DFT results

crystal; symmetry; system; functional; S at carrier concentration 1e+18 cm⁻³ and T = 600 K [uV/K]; S at carrier concentration 1e+19 cm⁻³ and T = 600 K [uV/K]; S at carrier concentration 1e+20 cm⁻³ and T = 600 K [uV/K]; S at carrier concentration 1e+21 cm⁻³ and T = 600 K [uV/K]
Sr₂Sn(Se₄)(OH)₆·6H₂O; P1̄; electron transport; HSE06 with spin–orbit coupling; -578; -379; -185; -33
In₃GeO₆; Cmc2₁; valence-band holes; HSE06 with spin–orbit coupling; -2; -2; -3; -6